Compound  Space group  Case  Theory  Remark  Result
amorphous InGaZnO4 with 6.9 OH/nm²  -  band of the Hf-O stretch of O bonded to Hf and two Zn (mixed with the Zn-O stretch of O bonded to Hf and two Zn; skeletal bend at Zn bonded to four O; one mode per cell) at the reacting site after the step O-HfCl3* + H2O → O-HfCl2(OH)* + HCl (earlier: HfCl4 binds at O-H and loses Cl as HCl), 1.2 nm² supercell  PBEsol  not checked against measurements; one small patch, and a learned potential made the glass; other bonds also changed, which the equation doesn't show; the product may have lower forms  per-cell infrared absorption intensity for light polarized normal to the surface 16 km/mol
ZrSi2  Cmcm  Os on Zr's site, rich limits set by the pure elements or spontaneous vacancies, ignoring other compounds  r²SCAN  not checked against measurements  heat of solution of bulk osmium at the Zr-rich limit 2.94 eV; heat of solution of bulk osmium at the Si-rich limit 1.36 eV
amorphous In-Zn oxide (In:Zn = 1:3)  -  H atom (of a hydroxyl; nearest O at 0.971 and 2.02 Å; its O has Zn at 2.01 Å (which has 4 O), Zn at 2.01 Å (5 O), Zn at 2.04 Å (4 O)) at interstitial H (charge +1; as a hydroxyl; nearest metals Zn at 2.2 Å, Zn at 2.3 Å, Zn at 2.5 Å, Zn at 2.7 Å and Zn at 2.7 Å)  LAK on r2SCAN geometries  such values missed their lab check, which had only other elements; a learned potential made the glass  electric quadrupole coupling constant C_Q of the ²H nucleus 0.278 MHz; ηQ 0.05
cubic zirconium nitride  No. 225  bromine trapped by the nitrogen vacancy, Br adjacent to 6 Zr and 12 N, including the cost of creating the vacancy, HBr as Br source with H2 as by-product, elemental reservoir for the removed N  RPBE on rescaled r2SCAN geometries  not checked against measurements  dissolution energy neglecting zero-point vibrations 6.50 eV; heat of solution with the ZPE correction calculated in r2SCAN 6.52 eV
amorphous In-Ga-Zn-O (In:Ga:Zn = 2:3:1)  -  O atom (bonded to 2 Ga and 1 Zn at 1.82 to 1.98 Å), undefected host, quenched structure no. 4  r²SCAN  such values missed their lab check; a learned potential made the glass  ¹⁷O NMR quadrupolar coupling parameter C_Q 3.93 MHz; ηQ 0.52
SiH3Cl(ads) on CoSi2(111) (Si-term., 3.6 CO/nm² preadsorbed)  -  1.12 nm² surface supercell  rev-vdW-DF2  -  q_Bader(ads) 0.00 e; work function change upon adsorption, ΔΦ -0.27 eV; highest harmonic vibrational frequency of the adsorbate 2201 cm⁻¹
cubic tungsten mononitride  No. 221  palladium-for-tungsten substitution, chemical-potential range limited by precipitation of the pure elements or by vacancies forming spontaneously, without other compounds as competing phases  r²SCAN  not checked against measurements  heat of solution of bulk palladium at the W-rich limit 3.36 eV; heat of solution of bulk palladium at the N-rich limit 2.40 eV
O interstitial in amorphous In-Ga-O (In:Ga = 1:1)  -  site hosting a peroxo group at defect charge 0, one O having Ga and In neighbors at 1.94 and 2.27 Å respectively, its partner two Ga at 1.89 and 2.07 Å  HISS  a learned potential made the glass; not checked against measurements, and a related check on crystals missed; a single hole may be bound too weakly; one site in one model  E_CBM - E(0/−) 0.58 eV; E_CBM - E(−/2−) 1.53 eV; E(0/−) - E_VBM 3.04 eV; E(−/2−) - E_VBM 2.09 eV
bare, unpassivated (101) surface of the anatase polymorph of TiO2  -  Cl atom (bonded to Ta; 4.2 Å above the adsorbate-free surface's top heavy atom) of intact adsorbed TaCl5, adsorbed at a surface density of 0.86 × 10¹⁴ per cm²  r2SCAN ΔSCF on r2SCAN+rVV10 geometries  not checked against measurements  Cl 2p3/2 core-level shift vs. the mean of the 5 Cl atoms bonded to Ta in gas-phase TaCl5 -2.14 eV; Cl 2p3/2 initial-state CLS relative to the Cl bonded to Ta in the free TaCl5 molecule, mean of 5 such atoms -0.93 eV; screening-induced part of the Cl 2p3/2 core-level shift relative to the average of 5 Cl atoms bonded to Ta in free TaCl5 molecules -1.21 eV
the aqueous cleavage of the Si-N bond of Si(NH2)(OH)2-NH2 (a cluster model of silicon nitride) by F⁻ with NH4⁺  -  3 further explicit waters, etchant at 1 mol/L, its parts already together, an alternative to the lowest path found, associative path  LC-ωPBE-D3(BJ)/SMD//B3LYP-D4  this method missed its lab check; ωB97M-V's Si-N barriers are far below those from measured etch rates  maximum Gibbs energy rise from the reactants or any minimum to a later transition state at 25 °C 52.0 kJ mol⁻¹
an O vacancy near the interface of Al2O3 on In-terminated InAs(001)  -  1.1 Å into the amorphous Al2O3 from interface 2, the lower cation-terminated (001) face of InAs against Al2O3, at a site bonded to 2 Al + 1 In  HSE06  one site in one model; one charge is only metastable; not converged with the cell's size; a lower structure may be missing; this method missed its lab check  defect transition level (+2/+1) above EV of InAs 1.18 eV; thermodynamic transition level (+2/+1), energy below the conduction band edge of InAs -0.94 eV; +2/+1 CTL referenced to the VBM of amorphous Al2O3 3.06 eV; (+2/+1) charge transition level below the CBM of amorphous Al2O3 2.38 eV; defect transition level (+2/0) above EV of InAs 0.82 eV; thermodynamic transition level (+2/0), energy below the conduction band edge of InAs -0.57 eV
first activated complex in the rupture of the Si–N bond of Si(NH2)F2–N(SiH3)2 (a cluster mimicking silicon nitride) by H2F3⁻ in aqueous medium  -  3 further explicit waters, etchant at 1 mol/L, associative path; at this point: Si-F forms and H transfer  ωB97M-V/SMD//B3LYP-D4  -  Wiberg bond index (WBI) for the Si-N bond to the departing group 0.78; IAO net charge q(Si) of the central atom 1.93 e; partial charge on the leaving nitrogen from intrinsic atomic orbital analysis -1.34 e; Wiberg bond order (WBO) of the forming silicon–fluorine bond 0.09